| Compound | Symmetry | Case | Method | Work function φ [eV] |
|---|---|---|---|---|
| (001) Cu1 Sn2 surface | Pnma, No. 62 | 5.9 Å thin film | r2SCAN+SOC | 4.4 |
| (110) Au1 In1 Pd1 Y1 surface | F4̄3m, No. 216 | 9.6 Å thin film | r2SCAN meta-GGA | 3.6 |
| (100) Al3 Ga2 Zn2 surface | C2/m, No. 12 | 22.8 Å thin film | HSE06 hybrid DFT | 4.3 |
| (100) Ag3 Au4 Sn2 surface | C2/m, No. 12 | 4.4 Å thin film | SG4 | 4.0 |
| (110) Co5 Mn1 surface | P4/mmm, No. 123 | 6.9 Å thin film | HSE06 hybrid DFT | 4.1 |
| (112̄0) AlB2-type ScZn₂ surface | - | 8.6 Å thin film | HSE06 hybrid DFT | 4.3 |
| BaScAs | P4/nmm | (101) surface, 15.9 Å film | r2SCAN meta-GGA | 2.3 |
| (110) Mg5 Zn1 surface | P4/mmm, No. 123 | 8.9 Å thin film | rev-vdW-DF2 | 4.0 |